First-principles data

RPBE//rev-vdW-DF2 predicts that an adlayer of dmap on Al-terminated NiAl(100) (1.0 nm² cell, dmap: 1-dimethylamino-2-propoxide) (remark: not checked against measurements; a forced packing, past saturation) has a ⟨ΔE_f⟩ per adsorbate at 5.0 nm⁻² vs. CH4(g), H2O(g), NH3(g), H2(g) of 6.04 eV and a ⟨ΔE_f⟩ per adsorbate at 6.0 nm⁻² vs. CH4(g), H2O(g), NH3(g), H2(g) of 7.19 eV.